First-principles data

crystal & space group & theory & result \\
\hline
tetragonal ScBiSe & P4/nmm & PET-OMAD-S (machine-learned potential) & shear modulus (VRH average) 32.26 GPa; Young's modulus (Voigt–Reuss–Hill average) 81.08 GPa; second-order elastic constant C$_{11}$ 99.33 GPa; second-order elastic constant C$_{12}$ 54.35 GPa; second-order elastic constant C$_{13}$ 22.86 GPa; second-order elastic constant C$_{33}$ 103.5 GPa \\
tetragonal ScPtAu & I4mm & hybrid DFT (HSE06) & shear modulus (VRH average) 46.71 GPa; Young's modulus (Voigt–Reuss–Hill average) 126.2 GPa; second-order elastic constant C$_{11}$ 166.9 GPa; second-order elastic constant C$_{12}$ 137.4 GPa; second-order elastic constant C$_{13}$ 110.0 GPa; second-order elastic constant C$_{33}$ 219.4 GPa \\
orthorhombic Ga$_2$Al$_2$PAs$_3$ & Pmm2 & PET-OMat-S (machine-learned potential) & shear modulus (VRH average) 41.15 GPa; Young's modulus (Voigt–Reuss–Hill average) 102.5 GPa; Poisson's ratio from the Hill-averaged bulk and shear moduli 0.245; Vickers hardness (empirical model) 6.214 GPa; longitudinal sound velocity v$_l$ (polycrystalline) 5.473 km/s; aggregate shear-wave velocity V$_S$ 3.181 km/s \\
CdZn5Se4TeS & P3 & DFT (r2SCAN) & shear modulus (VRH average) 26.84 GPa; Young's modulus (Voigt–Reuss–Hill average) 70.33 GPa; frequency of the highest optical mode at Γ in the computed cell 292.8 cm-1; Poisson's ratio from the Hill-averaged bulk and shear moduli 0.310; longitudinal sound velocity v$_l$ (polycrystalline) 4.288 km/s; aggregate shear-wave velocity V$_S$ 2.248 km/s \\